DFT results

[ωB97X-D3(BJ)] gaseous WCl6, name: tungsten hexachloride: W partial atomic charge (Hirshfeld) = 0.57 e, Hirshfeld atomic charge of each Cl = -0.10 e
[ωB97X-D3(BJ)] gaseous WF5Cl, name: chloropentafluorotungsten: W partial atomic charge (Hirshfeld) = 0.91 e, Hirshfeld atomic charge of each F = -0.16 e, Cl partial atomic charge (Hirshfeld) = -0.09 e
[ωB97X-D3(BJ)] gaseous WCp(NO), name: (cyclopentadienyl)(nitrosyl)tungsten (remark: a ground state's spin is unsure): W partial atomic charge (Hirshfeld) = 0.32 e, total Hirshfeld charge of the cyclopentadienyl group = 0.04 e, Hirshfeld charge on the nitrosyl ligand = -0.35 e, unpaired spin population on tungsten from Hirshfeld analysis = 2.03, Hirshfeld spin population of the cyclopentadienyl (Cp) group = 0.29, Hirshfeld spin population on the nitrosyl ligand = -0.31
[ωB97X-D3(BJ)] gaseous W(C6H6)2, name: bis(benzene)tungsten: W partial atomic charge (Hirshfeld) = 0.06 e, Hirshfeld charge on each benzene ligand = -0.03 e
[ωB97X-D3(BJ)] gaseous WF5(NHMe)⁻, doublet, anion of: pentafluoro(methylamido)tungsten: W partial atomic charge (Hirshfeld) = 0.65 e, Hirshfeld q_min(F) = -0.35 e, Hirshfeld charge of the most positive fluorine atom = -0.26 e, Hirshfeld charge on the methylamido ligand = -0.19 e, unpaired spin population on tungsten from Hirshfeld analysis = 0.79, lowest integrated spin density on a single F atom (Hirshfeld partitioning) = 0.00
[ωB97X-D3(BJ)] gaseous WCp(CO)2⁻, triplet, anion of: dicarbonyl(cyclopentadienyl)tungsten (remark: a ground state's spin is unsure): W partial atomic charge (Hirshfeld) = 0.04 e, total Hirshfeld charge of the cyclopentadienyl group = -0.32 e, least positive Hirshfeld partial charge among the CO ligands = -0.37 e, highest Hirshfeld charge on any carbonyl ligand = -0.35 e, unpaired spin population on tungsten from Hirshfeld analysis = 1.23, Hirshfeld spin population of the cyclopentadienyl (Cp) group = 0.15
[ωB97X-D3(BJ)] gaseous WO(OH)2⁻, doublet, anion of: dihydroxooxotungsten: W partial atomic charge (Hirshfeld) = 0.09 e, partial charge (Hirshfeld) of the lone O on central W = -0.47 e, sum of the O and H Hirshfeld charges in each hydroxo ligand = -0.31 e, unpaired spin population on tungsten from Hirshfeld analysis = 0.93, Hirshfeld atomic spin population of the lone oxygen atom on the central tungsten = -0.02, Hirshfeld spin population per hydroxo ligand = 0.05
[ωB97X-D3(BJ)] gaseous W(C2H4)(CO)5⁺, doublet, cation of: pentacarbonyl(ethylene)tungsten: W partial atomic charge (Hirshfeld) = 0.19 e, net charge on the bound ethylene molecule from Hirshfeld population analysis = 0.17 e, least positive Hirshfeld partial charge among the CO ligands = 0.08 e, highest Hirshfeld charge on any carbonyl ligand = 0.16 e, unpaired spin population on tungsten from Hirshfeld analysis = 0.64, Hirshfeld spin population on the ethylene ligand = 0.04
[ωB97X-D3(BJ)] gaseous WCp(CO)⁻, singlet, anion of: carbonyl(cyclopentadienyl)tungsten (remark: a ground state's spin is unsure; the ion may have a lower form): W partial atomic charge (Hirshfeld) = -0.15 e, total Hirshfeld charge of the cyclopentadienyl group = -0.38 e, Hirshfeld partial charge on the carbonyl (CO) ligand = -0.47 e
[ωB97X-D3(BJ)] gaseous W(NtBu)(NMe2)⁻, triplet, anion of: (tert-butylimido)(dimethylamido)tungsten (remark: a ground state's spin is unsure): W partial atomic charge (Hirshfeld) = -0.10 e, total Hirshfeld charge of the NC(CH₃)₃ imido fragment = -0.53 e, partial charge of the N(CH₃)₂ ligand by Hirshfeld partitioning = -0.37 e, unpaired spin population on tungsten from Hirshfeld analysis = 2.03, Hirshfeld spin population of the tert-butylimido group = -0.06, Hirshfeld spin population on the dimethylamido ligand = 0.03
[ωB97X-D3(BJ)] gaseous WCl5(OH), name: pentachloro(hydroxo)tungsten: W partial atomic charge (Hirshfeld) = 0.63 e, Hirshfeld q_min(Cl) = -0.17 e, Hirshfeld charge of the most positive chlorine atom = -0.09 e, total Hirshfeld charge on the hydroxido ligand = -0.03 e
[ωB97X-D3(BJ)] gaseous WHF⁺, quartet, cation of: fluorohydridotungsten: W partial atomic charge (Hirshfeld) = 1.09 e, H partial atomic charge (Hirshfeld) = -0.03 e, F partial atomic charge (Hirshfeld) = -0.07 e, unpaired spin population on tungsten from Hirshfeld analysis = 2.93, unpaired spin population on hydrogen from Hirshfeld analysis = 0.01, unpaired spin population on fluorine from Hirshfeld analysis = 0.05
[ωB97X-D3(BJ)] gaseous WHCl5, name: pentachlorohydridotungsten: W partial atomic charge (Hirshfeld) = 0.53 e, H partial atomic charge (Hirshfeld) = -0.02 e, Hirshfeld q_min(Cl) = -0.11 e, Hirshfeld charge of the most positive chlorine atom = -0.05 e
[ωB97X-D3(BJ)] gaseous W(CO)5(NCMe)⁺, doublet, cation of: (acetonitrile)pentacarbonyltungsten: W partial atomic charge (Hirshfeld) = 0.18 e, least positive Hirshfeld partial charge among the CO ligands = 0.08 e, highest Hirshfeld charge on any carbonyl ligand = 0.10 e, Hirshfeld charge on the acetonitrile ligand = 0.32 e, unpaired spin population on tungsten from Hirshfeld analysis = 0.63, lowest CO ligand spin population (Hirshfeld) = 0.04
[ωB97X-D3(BJ)] gaseous WOBr3⁺, singlet, cation of: tribromooxotungsten: W partial atomic charge (Hirshfeld) = 0.70 e, O partial atomic charge (Hirshfeld) = -0.17 e, Hirshfeld atomic charge of each Br = 0.16 e
[ωB97X-D3(BJ)] gaseous WF4(OH)⁺, singlet, cation of: tetrafluoro(hydroxo)tungsten: W partial atomic charge (Hirshfeld) = 1.23 e, Hirshfeld atomic charge of each F = -0.09 e, total Hirshfeld charge on the hydroxido ligand = 0.15 e
[ωB97X-D3(BJ)] gaseous WSCl3⁻, triplet, anion of: trichlorosulfidotungsten: W partial atomic charge (Hirshfeld) = 0.28 e, S partial atomic charge (Hirshfeld) = -0.41 e, Hirshfeld q_min(Cl) = -0.30 e, Hirshfeld charge of the most positive chlorine atom = -0.28 e, unpaired spin population on tungsten from Hirshfeld analysis = 1.55, unpaired spin population on sulfur from Hirshfeld analysis = 0.09
[ωB97X-D3(BJ)] gaseous WO2(OH)⁻, singlet, anion of: hydroxodioxotungsten: W partial atomic charge (Hirshfeld) = 0.21 e, Hirshfeld charge q per single-atom O ligand on the central W = -0.49 e, total Hirshfeld charge on the hydroxido ligand = -0.24 e
[ωB97X-D3(BJ)] gaseous WO2F2⁻, doublet, anion of: difluorodioxotungsten: W partial atomic charge (Hirshfeld) = 0.58 e, Hirshfeld atomic charge of each O = -0.47 e, Hirshfeld atomic charge of each F = -0.33 e, unpaired spin population on tungsten from Hirshfeld analysis = 0.85, Hirshfeld atomic spin population of each O = 0.01, Hirshfeld atomic spin population of each F = 0.07
[ωB97X-D3(BJ)] gaseous W(NtBu)⁻, quartet, anion of: (tert-butylimido)tungsten: W partial atomic charge (Hirshfeld) = -0.51 e, total Hirshfeld charge of the NC(CH₃)₃ imido fragment = -0.49 e, unpaired spin population on tungsten from Hirshfeld analysis = 2.99, Hirshfeld spin population of the tert-butylimido group = 0.01
[ωB97X-D3(BJ)] gaseous W(CO)2(PH3)⁻, doublet, anion of: dicarbonyl(phosphine)tungsten: W partial atomic charge (Hirshfeld) = -0.25 e, Hirshfeld fragment charge of each CO ligand = -0.36 e, net Hirshfeld charge of the phosphine fragment = -0.03 e, unpaired spin population on tungsten from Hirshfeld analysis = 0.94, net spin population on each carbon monoxide ligand by Hirshfeld partitioning = 0.01, Hirshfeld ρ_spin(PH₃) = 0.04
[ωB97X-D3(BJ)] gaseous WH2F3⁺, singlet, cation of: trifluorodihydridotungsten: W partial atomic charge (Hirshfeld) = 1.11 e, Hirshfeld atomic charge of each H = 0.03 e, Hirshfeld atomic charge of each F = -0.06 e
[ωB97X-D3(BJ)] gaseous WCl5(C2H4)⁻, triplet, anion of: pentachloro(ethylene)tungsten: W partial atomic charge (Hirshfeld) = 0.36 e, Hirshfeld q_min(Cl) = -0.30 e, Hirshfeld charge of the most positive chlorine atom = -0.26 e, net charge on the bound ethylene molecule from Hirshfeld population analysis = 0.00 e, unpaired spin population on tungsten from Hirshfeld analysis = 1.48, lowest integrated spin density on a single Cl atom (Hirshfeld partitioning) = 0.07
[ωB97X-D3(BJ)] gaseous W(CO)5(N2)⁺, doublet, cation of: pentacarbonyl(dinitrogen)tungsten: W partial atomic charge (Hirshfeld) = 0.19 e, least positive Hirshfeld partial charge among the CO ligands = 0.12 e, highest Hirshfeld charge on any carbonyl ligand = 0.13 e, Hirshfeld charge on the dinitrogen ligand = 0.18 e, unpaired spin population on tungsten from Hirshfeld analysis = 0.65, lowest CO ligand spin population (Hirshfeld) = 0.04
[ωB97X-D3(BJ)] gaseous WHF2⁺, triplet, cation of: difluorohydridotungsten: W partial atomic charge (Hirshfeld) = 1.13 e, H partial atomic charge (Hirshfeld) = 0.01 e, Hirshfeld atomic charge of each F = -0.07 e, unpaired spin population on tungsten from Hirshfeld analysis = 1.97, unpaired spin population on hydrogen from Hirshfeld analysis = 0.01, Hirshfeld atomic spin population of each F = 0.01
[ωB97X-D3(BJ)] gaseous WO(NMe2), name: (dimethylamido)oxotungsten: W partial atomic charge (Hirshfeld) = 0.43 e, O partial atomic charge (Hirshfeld) = -0.38 e, partial charge of the N(CH₃)₂ ligand by Hirshfeld partitioning = -0.05 e, unpaired spin population on tungsten from Hirshfeld analysis = 2.87, unpaired spin population on oxygen from Hirshfeld analysis = 0.03, Hirshfeld spin population on the dimethylamido ligand = 0.10
[ωB97X-D3(BJ)] gaseous WF2Cl4⁻, doublet, anion of: tetrachlorodifluorotungsten: W partial atomic charge (Hirshfeld) = 0.53 e, Hirshfeld atomic charge of each F = -0.20 e, Hirshfeld atomic charge of each Cl = -0.28 e, unpaired spin population on tungsten from Hirshfeld analysis = 0.76, Hirshfeld atomic spin population of each F = 0.00, Hirshfeld atomic spin population of each Cl = 0.06
[ωB97X-D3(BJ)] gaseous WF5(OEt)⁻, doublet, anion of: ethoxopentafluorotungsten: W partial atomic charge (Hirshfeld) = 0.68 e, Hirshfeld q_min(F) = -0.30 e, Hirshfeld charge of the most positive fluorine atom = -0.26 e, ethoxide ligand charge (Hirshfeld) = -0.21 e, unpaired spin population on tungsten from Hirshfeld analysis = 0.79, lowest integrated spin density on a single F atom (Hirshfeld partitioning) = 0.00
[ωB97X-D3(BJ)] gaseous W(OH)4⁺, doublet, cation of: tetrahydroxotungsten: W partial atomic charge (Hirshfeld) = 1.00 e, sum of the O and H Hirshfeld charges in each hydroxo ligand = 0.00 e, unpaired spin population on tungsten from Hirshfeld analysis = 0.78, Hirshfeld spin population per hydroxo ligand = 0.06
[ωB97X-D3(BJ)] gaseous W(NMe2)⁺, quintet, cation of: (dimethylamido)tungsten: W partial atomic charge (Hirshfeld) = 0.74 e, partial charge of the N(CH₃)₂ ligand by Hirshfeld partitioning = 0.26 e, unpaired spin population on tungsten from Hirshfeld analysis = 4.00, Hirshfeld spin population on the dimethylamido ligand = 0.00
[ωB97X-D3(BJ)] gaseous WO(NH2)2, name: diamidooxotungsten: W partial atomic charge (Hirshfeld) = 0.43 e, O partial atomic charge (Hirshfeld) = -0.34 e, q_Hirshfeld per amido ligand = -0.04 e
[ωB97X-D3(BJ)] gaseous WS3⁻, doublet, anion of: tungsten trisulfide: W partial atomic charge (Hirshfeld) = 0.24 e, Hirshfeld atomic charge of each S = -0.41 e, unpaired spin population on tungsten from Hirshfeld analysis = 1.08, Hirshfeld atomic spin population of each S = -0.03